DFT results

Task: estimate the HSEsol result for Ag2CdPbTe4 (space group I-42m).
Answer: elastic constant C33 54.34 GPa, elastic constant C44 19.64 GPa, Poisson's ratio (Hill average) 0.357, longitudinal speed of sound in a polycrystal 3.097 km/s, transverse speed of sound in a polycrystal 1.458 km/s and elastic Debye temperature 151.7 K

Q: What does DFT-HSE06 give for BaAuIn3 (space group I4mm)?
A: The elastic constant C33 is 79.31 GPa, the elastic constant C44 is 27.79 GPa, the Poisson's ratio (Hill average) is 0.287, the longitudinal speed of sound in a polycrystal is 3.196 km/s, the transverse speed of sound in a polycrystal is 1.746 km/s and the elastic Debye temperature is 191.0 K.

Task: estimate the DFT-PBEsol result for CoCu2Sn2 (space group P-6m2).
Answer: elastic constant C33 270.4 GPa, elastic constant C44 52.89 GPa, Poisson's ratio (Hill average) 0.300, longitudinal speed of sound in a polycrystal 4.840 km/s, transverse speed of sound in a polycrystal 2.586 km/s and elastic Debye temperature 342.6 K

Task: estimate the DFT-PBEsol result for Y3PdAg2 (space group P-3m1).
Answer: elastic constant C33 131.9 GPa, elastic constant C44 28.73 GPa, Drude plasma energy (mean over directions) 4.768 eV, Drude plasma energy (along c) 4.544 eV, resistivity times mean free path, ρλ (mean over directions) 12.62 10⁻¹⁶ Ω m² and resistivity times mean free path, ρλ (in the basal plane) 12.13 10⁻¹⁶ Ω m²

Q: What does DFT-PBEsol give for SrMgCu2Si2 (space group P-3m1)?
A: The elastic constant C33 is 113.0 GPa, the elastic constant C44 is 43.00 GPa, the Drude plasma energy (mean over directions) is 4.771 eV, the Drude plasma energy (in the basal plane) is 5.033 eV, the Drude plasma energy (along c) is 4.197 eV and the resistivity times mean free path, ρλ (mean over directions) is 14.45 10⁻¹⁶ Ω m².

Q: What does DFT-HSE06 give for YHfGe (space group P4/nmm)?
A: The elastic constant C33 is 182.1 GPa, the elastic constant C44 is 56.88 GPa, the Poisson's ratio (Hill average) is 0.256, the longitudinal speed of sound in a polycrystal is 4.475 km/s, the transverse speed of sound in a polycrystal is 2.565 km/s and the elastic Debye temperature is 298.6 K.

Q: What does rVV10 give for Sn3SSe3Te2 (space group P3m1)?
A: The elastic constant C33 is 31.13 GPa, the elastic constant C44 is 7.44 GPa and the Poisson's ratio (Hill average) is 0.344.

Task: estimate the DFT-PBEsol result for Ni2HfGe2 (space group I4/mmm).
Answer: elastic constant C33 255.6 GPa, elastic constant C44 66.50 GPa, Drude plasma energy (mean over directions) 5.076 eV, Drude plasma energy (in the basal plane) 4.402 eV, Drude plasma energy (along c) 6.208 eV and resistivity times mean free path, ρλ (mean over directions) 10.46 10⁻¹⁶ Ω m²

Task: estimate the DFT-PBEsol result for SrYZn (space group P4/nmm).
Answer: elastic constant C33 50.22 GPa, elastic constant C44 13.81 GPa, Drude plasma energy (mean over directions) 2.117 eV, Drude plasma energy (in the basal plane) 2.410 eV, Drude plasma energy (along c) 1.354 eV and resistivity times mean free path, ρλ (mean over directions) 24.06 10⁻¹⁶ Ω m²

Task: estimate the DFT-PBEsol result for BaPt3Cu2 (space group P6/mmm).
Answer: elastic constant C33 247.7 GPa, elastic constant C44 62.84 GPa, Poisson's ratio (Hill average) 0.305, longitudinal speed of sound in a polycrystal 4.195 km/s, transverse speed of sound in a polycrystal 2.220 km/s and elastic Debye temperature 284.1 K

Q: What does HISS give for NaZnCl3 (space group R-3)?
A: The elastic constant C33 is 47.26 GPa, the elastic constant C44 is 10.99 GPa, the Poisson's ratio (Hill average) is 0.346, the longitudinal speed of sound in a polycrystal is 4.091 km/s, the transverse speed of sound in a polycrystal is 1.986 km/s and the elastic Debye temperature is 236.5 K.

Q: What does DFT-PBEsol give for HfMo2SiC4 (space group P3m1)?
A: The elastic constant C33 is 315.2 GPa, the elastic constant C44 is 65.62 GPa, the Poisson's ratio (Hill average) is 0.338, the longitudinal speed of sound in a polycrystal is 6.464 km/s, the transverse speed of sound in a polycrystal is 3.201 km/s and the elastic Debye temperature is 460.2 K.

Q: What does DFT-r2SCAN give for Au5In (space group P-62m)?
A: The elastic constant C33 is 164.0 GPa, the elastic constant C44 is 18.23 GPa, the Poisson's ratio (Hill average) is 0.439, the longitudinal speed of sound in a polycrystal is 3.087 km/s, the transverse speed of sound in a polycrystal is 1.015 km/s and the elastic Debye temperature is 131.1 K.

Task: estimate the DFT-PBEsol result for Sr2ScAgF8 (space group I4/mmm).
Answer: elastic constant C33 153.6 GPa, elastic constant C44 20.01 GPa, Poisson's ratio (Hill average) 0.354, longitudinal speed of sound in a polycrystal 5.039 km/s, transverse speed of sound in a polycrystal 2.393 km/s and elastic Debye temperature 330.8 K

Q: What does PBEsol+D3 give for Rb2SrO2 (space group P-3m1) (remark: doubtful: it relaxed to a cell whose proportions differ from the given one's by over 8%)?
A: The elastic constant C33 is 24.25 GPa, the elastic constant C44 is 9.71 GPa and the Poisson's ratio (Hill average) is 0.246.

Task: estimate the DFT-PBEsol result for CaMg2Sb2O8 (space group P-3).
Answer: elastic constant C33 100.5 GPa, elastic constant C44 10.95 GPa, Poisson's ratio (Hill average) 0.380, longitudinal speed of sound in a polycrystal 5.167 km/s, transverse speed of sound in a polycrystal 2.273 km/s and elastic Debye temperature 302.4 K

Q: What does DFT-r2SCAN give for NbZrGe2As2 (space group P4mm)?
A: The elastic constant C33 is 286.2 GPa, the elastic constant C44 is 58.01 GPa, the Poisson's ratio (Hill average) is 0.241, the longitudinal speed of sound in a polycrystal is 5.717 km/s, the transverse speed of sound in a polycrystal is 3.340 km/s and the elastic Debye temperature is 421.3 K.

Q: What does DFT-PBEsol give for Cu2PS4 (space group I-42m)?
A: The elastic constant C33 is 75.47 GPa, the elastic constant C44 is 29.49 GPa, the Poisson's ratio (Hill average) is 0.343, the longitudinal speed of sound in a polycrystal is 4.341 km/s, the transverse speed of sound in a polycrystal is 2.121 km/s and the elastic Debye temperature is 267.7 K.

Q: What does DFT-r2SCAN give for LiLu2NbO6 (space group R3)?
A: The elastic constant C33 is 83.15 GPa, the elastic constant C44 is 55.15 GPa, the Poisson's ratio (Hill average) is 0.208, the longitudinal speed of sound in a polycrystal is 4.646 km/s, the transverse speed of sound in a polycrystal is 2.821 km/s and the elastic Debye temperature is 398.5 K.

Q: What does DFT-PBEsol give for Nb2PtAl3 (space group P63/mmc)?
A: The elastic constant C33 is 339.4 GPa, the elastic constant C44 is 106.3 GPa, the Poisson's ratio (Hill average) is 0.247, the longitudinal speed of sound in a polycrystal is 6.242 km/s, the transverse speed of sound in a polycrystal is 3.616 km/s and the elastic Debye temperature is 480.3 K.

Q: What does DFT-PBEsol give for Zr4LiZn3 (space group P4/mmm)?
A: The elastic constant C33 is 107.4 GPa, the elastic constant C44 is 56.12 GPa, the Poisson's ratio (Hill average) is 0.342, the longitudinal speed of sound in a polycrystal is 4.590 km/s, the transverse speed of sound in a polycrystal is 2.252 km/s and the elastic Debye temperature is 287.8 K.

Task: estimate the DFT-PBEsol result for Co2Al2Ge (space group P-3m1).
Answer: elastic constant C33 301.5 GPa, elastic constant C44 101.7 GPa, Poisson's ratio (Hill average) 0.257, longitudinal speed of sound in a polycrystal 6.850 km/s, transverse speed of sound in a polycrystal 3.918 km/s and elastic Debye temperature 548.8 K

Q: What does DFT-PBEsol give for CaPdAl6 (space group P4/mmm)?
A: The elastic constant C33 is 124.0 GPa, the elastic constant C44 is 42.72 GPa, the Poisson's ratio (Hill average) is 0.295, the longitudinal speed of sound in a polycrystal is 6.230 km/s, the transverse speed of sound in a polycrystal is 3.357 km/s and the elastic Debye temperature is 417.5 K.

Task: estimate the DFT-PBEsol result for AuGaS2 (space group I-42m).
Answer: elastic constant C33 48.15 GPa, elastic constant C44 2.05 GPa, highest zone-centre vibration of the computed cell 379.4 cm⁻¹ and Poisson's ratio (Hill average) 0.354

Q: What does DFT-HSE06 give for NbMoPd (space group P4/nmm)?
A: The elastic constant C33 is 323.6 GPa, the elastic constant C44 is 72.47 GPa, the Poisson's ratio (Hill average) is 0.345, the longitudinal speed of sound in a polycrystal is 5.730 km/s, the transverse speed of sound in a polycrystal is 2.790 km/s and the elastic Debye temperature is 370.2 K.

Task: estimate the DFT-PBEsol result for Ir2Cu2Ag (space group C2/m) (remark: doubtful: it relaxed to a cell whose proportions differ from the given one's by over 8%).
Answer: elastic constant C33 337.6 GPa, elastic constant C44 64.91 GPa, Poisson's ratio (Hill average) 0.309, longitudinal speed of sound in a polycrystal 4.781 km/s, transverse speed of sound in a polycrystal 2.513 km/s and elastic Debye temperature 350.3 K

Q: What does DFT-PBEsol give for Sr3Sc2O5Te (space group P4/mmm)?
A: The elastic constant C33 is 110.2 GPa, the elastic constant C44 is 40.68 GPa, the median energy of the optical transitions is 6.120 eV, the Poisson's ratio (Hill average) is 0.273, the longitudinal speed of sound in a polycrystal is 5.525 km/s and the transverse speed of sound in a polycrystal is 3.088 km/s.

Q: What does DFT-PBEsol give for BaRhIrAl2 (space group I-4m2)?
A: The elastic constant C33 is 89.49 GPa, the elastic constant C44 is 36.22 GPa, the Drude plasma energy (mean over directions) is 2.596 eV, the Drude plasma energy (in the basal plane) is 2.615 eV, the resistivity times mean free path, ρλ (mean over directions) is 39.23 10⁻¹⁶ Ω m² and the resistivity times mean free path, ρλ (in the basal plane) is 40.80 10⁻¹⁶ Ω m².

Q: What does DFT-PBEsol give for Y3RuNi2 (space group P4/mmm)?
A: The elastic constant C33 is 161.2 GPa, the elastic constant C44 is 38.11 GPa, the Poisson's ratio (Hill average) is 0.315, the longitudinal speed of sound in a polycrystal is 4.711 km/s, the transverse speed of sound in a polycrystal is 2.450 km/s and the elastic Debye temperature is 307.7 K.

Task: estimate the DFT-PBEsol result for Zr3MoPt2 (space group P4/mmm).
Answer: elastic constant C33 245.6 GPa, elastic constant C44 32.24 GPa, Drude plasma energy (mean over directions) 4.538 eV, Drude plasma energy (in the basal plane) 4.614 eV, Drude plasma energy (along c) 4.382 eV and resistivity times mean free path, ρλ (mean over directions) 10.89 10⁻¹⁶ Ω m²

Q: What does DFT-r2SCAN give for Ti3NbPd2 (space group P4/mmm)?
A: The elastic constant C33 is 227.9 GPa, the elastic constant C44 is 48.15 GPa, the Drude plasma energy (mean over directions) is 4.422 eV, the Drude plasma energy (in the basal plane) is 4.776 eV, the Drude plasma energy (along c) is 3.611 eV and the resistivity times mean free path, ρλ (mean over directions) is 8.507 10⁻¹⁶ Ω m².

Task: estimate the rev-vdW-DF2 result for AlSbSiSe (space group P3m1).
Answer: elastic constant C33 23.29 GPa, elastic constant C44 7.56 GPa and Poisson's ratio (Hill average) 0.249